Calculated properties

We ran r2SCAN meta-GGA on beta-magnesium molybdate and found that its mean on site force constant (Mg) is 148 N/m, its mean on site force constant (Mo) is 982 N/m and its mean on site force constant (O) is 275 N/m.
We ran r2SCAN meta-GGA on Pt [Fm-3m] and found that its mean on site force constant (Pt) is 176 N/m.
When SbAsSe3 [Pnma] is calculated with r2SCAN+rVV10, the mean on site force constant (Sb) is 96 N/m, the mean on site force constant (As) is 86 N/m and the mean on site force constant (Se) is 85 N/m.
We ran r2SCAN meta-GGA on C-type promethium oxide and found that its mean on site force constant (Pm) is 229 N/m and its mean on site force constant (O) is 146 N/m.
When ZnSnTeO6 [P321] is calculated with r2SCAN meta-GGA, the mean on site force constant (Zn) is 104 N/m, the mean on site force constant (Sn) is 418 N/m, the mean on site force constant (Te) is 756 N/m and the mean on site force constant (O) is 245 N/m.
When atokite (Pd3Sn) is calculated with r2SCAN meta-GGA, the mean on site force constant (Pd) is 115 N/m and the mean on site force constant (Sn) is 105 N/m.
When Cu2In2O5 [Pna2_1] is calculated with r2SCAN meta-GGA, the mean on site force constant (Cu) is 224 N/m, the mean on site force constant (In) is 247 N/m and the mean on site force constant (O) is 189 N/m.
We ran r2SCAN+U+rVV10 on CdMn3Br8 [R-3m] and found that its mean on site force constant (Cd) is 81 N/m, its mean on site force constant (Mn) is 74 N/m and its mean on site force constant (Br) is 65 N/m.
When Sr2TmRuO6 [P21/c] is calculated with r2SCAN meta-GGA, the mean on site force constant (Sr) is 97 N/m, the mean on site force constant (Tm) is 277 N/m, the mean on site force constant (Ru) is 570 N/m and the mean on site force constant (O) is 180 N/m.
When KGa(SeO4)2 [C2/m] is calculated with r2SCAN meta-GGA, the mean on site force constant (K) is 31 N/m, the mean on site force constant (Ga) is 261 N/m, the mean on site force constant (Se) is 948 N/m and the mean on site force constant (O) is 277 N/m.
When FeSeS [P21/c] is calculated with r2SCAN meta-GGA, the mean on site force constant (Fe) is 264 N/m, the mean on site force constant (Se) is 212 N/m and the mean on site force constant (S) is 210 N/m.
When MnPtSe4 [C2/m] is calculated with r2SCAN+rVV10, the mean on site force constant (Mn) is 159 N/m, the mean on site force constant (Pt) is 272 N/m and the mean on site force constant (Se) is 128 N/m.